Q: What does PET-OMAD-S (machine-learned potential) give for a Cl substitutional on S (Cl_S) (site 4 of 4) in In3GaS4Te2 (Cm) (substituted fraction x = 1/12)?
A: The substitutional energy is -0.24 eV.

Task: estimate the DFT (PBEsol) result for a Sr substitutional on Rb (Sr_Rb) in Rb2VCl4Br2 (I4/mmm) (substituted fraction x = 1/8).
Answer: substitutional energy -2.40 eV

Q: What does mBEEF give for an Al substitutional on Si (Al_Si) in langasite-type Ba3Ga3Si2NbO14 (substituted fraction x = 1/4) (remark: doubtful: it includes the strain energy of another functional's geometry)?
A: The substitutional energy is 2.91 eV.

Task: estimate the PET-OMat-S (machine-learned potential) result for a Bi substitutional on Hg (Bi_Hg) in stannite Cu2HgSiTe4 (I-42m) (substituted fraction x = 1/5).
Answer: substitutional energy 0.87 eV